Simulation summary

| Formula | Space group | Theory | Result |
|---|---|---|---|
| rhombohedral BiTiO3 | R-3 | PBE+D3(BJ) | elastic constant C33 59.31 GPa; elastic constant C44 24.31 GPa; Poisson's ratio (Hill average) 0.181 |
| Sc2InN3 | P-3m1 | LDA | elastic constant C33 403.2 GPa; elastic constant C44 111.8 GPa; Poisson's ratio (Hill average) 0.243; longitudinal speed of sound in a polycrystal 8.107 km/s; transverse speed of sound in a polycrystal 4.723 km/s; elastic Debye temperature 692.8 K |
| tetragonal GeSi3 | P-4m2 | PBEsol | elastic constant C33 145.9 GPa; elastic constant C44 71.58 GPa |
| tetragonal PbTiBa2O6 | P4/mmm | PBE | elastic constant C33 222.5 GPa; elastic constant C44 75.53 GPa |